DFT results

Calculations on a shorted capacitor of polar (Pca21) Hf0.5Zr0.5O2 (001) on Ti-ended TiN(111) and under Ta(110) (8 cation planes thick, ordered alloy, rock-salt TiN and bcc Ta strained to fit the film, abrupt single-domain model, polarization counted from cubic fluorite, polarized away from the top interface, at the interface that the polarization points toward) with r2SCAN+rVV10 (remark: not checked against measurements; the film became distorted at an interface; the film reconstructed here) yield a N_contacts/A for Zr(film)–Ti(electrode) of 13.9 per nm², a minimum distance between Zr in the film and Ti in the electrode of 2.88 Å and an average Zr–Ti contact length (Zr in the film, Ti in the electrode) of 3.37 Å.